## GaAl3P2Sb2 in Amm2, -3% uniaxial strain along [001], other dimensions held
PBEsol results
electron effective mass: 0.16 m₀

## 2H β-CuCNS
r2SCAN results
electron effective mass: 0.76 m₀

## α-Zn₃P₂, at 10 gigapascals
r2SCAN results
electron effective mass: 0.29 m₀

## C₂₀H₁₆ in P1̄, at 3 gigapascals
LDA results
electron effective mass: 3.35 m₀